{"compound": "ordered Cd0.5Hg0.5Te", "space_group": "Pmn2_1", "system": "(100) surface, 6.9 Å thick film", "method": "GGA-PBEsol", "electron affinity [eV]": 3.9}